Simulation summary

P1 Y1 Zn1 (P-6m2) | PBEsol (remark: doubtful) | intrinsic resistivity at 300 K 44.4 μΩ·cm
Ga1 Nb2 Ta1 (P4/mmm) | r2SCAN | intrinsic resistivity at 300 K 21.6 μΩ·cm
C4 Mo2 V1 W1 (Pmm2) | PBEsol | intrinsic resistivity at 300 K 22.5 μΩ·cm
Ag2 Ga1 Sn1 Sr1 (Imm2) | r2SCAN | intrinsic resistivity at 300 K 37.3 μΩ·cm
O2 Ru1 (P42/mnm), +1% [100] uniaxial strain | PBEsol | intrinsic resistivity at 300 K 39.8 μΩ·cm [expt.: unstrained O2 Ru1 (rutile, P42/mnm): resistivity 35.2 μΩ cm (300 K)]
Al3 V2 (C2/m) | PBEsol | intrinsic resistivity at 300 K 18.3 μΩ·cm
Ba1 Ga2 Pd2 Sc1 (P-3m1), with the lattice vectors of BaYPd2Ga2 | r2SCAN | intrinsic resistivity at 300 K 56.5 μΩ·cm
Ag2 Cd1 Pt1 (P-6m2) | r2SCAN (remark: doubtful) | intrinsic resistivity at 300 K 5.7 μΩ·cm